formula & symmetry & system & theory & remark & result \\
\hline
BiCa & P6$_3$/mmc, hexagonal & (10$\bar{1}$0) facet, 16.8 Å thin film & DFT (r2SCAN) & doubtful & DOS near E$_F$ (about ±0.2 eV) 0.280 states/eV per atom \\
AuCa$_2$Pt & P2$_1$/m, monoclinic & (010) facet, 8.8 Å thin film & hybrid DFT (HSE06) & doubtful & DOS near E$_F$ (about ±0.2 eV) 0.353 states/eV per atom \\
KCuS & Pnma & - & r2SCAN+D3(BJ)-ATM & doubtful & reciprocal of the direction-averaged inverse hole effective mass 0.973 m0 \\
Hf2Mn3Fe & - & (10-10) film, about 12 Å thick (on the ordered crystal's own axes), with Co for the outermost Mn & DFT (r2SCAN) & doubtful & E$_{vac}$ − E$_F$ 3.65 eV \\
BeZnTe2 & Cm & - & DFT (r2SCAN) & - & lattice parameter along the a axis 13.77 Å; cell length b 4.154 Å; c-axis length 7.230 Å \\
Sc2RuAl3 & P63/mmc & (10-10) surface, 4.6 Å film & DFT (r2SCAN) & - & ⟨d$_{NN}$⟩ 2.724 Å; slab thickness between the outermost nuclei 3.193 Å; shortest interatomic distance 2.605 Å \\
Mg2ZrRh & C2/m & neutral Zr vacancy, 32-atom cell & DFT (r2SCAN) & - & average outward breathing displacement of the defect's nearest neighbours -0.047 Å; maximum change in position of a host atom 0.244 Å \\
chalcopyrite CdGeP$_2$ & I$\bar{4}$2d, tetragonal & Sn at the P position, substitution level 1/16 & PET-OMat-S (machine-learned potential) & - & substitution energy E$_{sub}$ 1.25 eV \\
Br$_6$CaCsIn & P312, trigonal & - & hybrid DFT (HSE06) & - & electron effective mass m* 0.70 m0 \\
ordered ZrPdAgIn$_{0.5}$Al$_{0.5}$ & P$\bar{4}$m2, tetragonal & neutral Al on the Zr site (14-fold site), 32-atom supercell, elemental reference states & r2SCAN+SOC & doubtful: it includes the strain energy of another functional's geometry & formation energy E$_f$ 1.27 eV \\
Sr$_4$Te$_5$Y & I4/m, tetragonal & (110) facet, 14.5 Å thin film & DFT (r2SCAN) & - & E$_{vac}$ − E$_F$ 2.03 eV \\
FeRhTi$_4$ & P4/mmm, tetragonal & (101) facet, 5.7 Å thin film & r2SCAN+rVV10 & - & DOS near E$_F$ (about ±0.2 eV) 0.949 states/eV per atom \\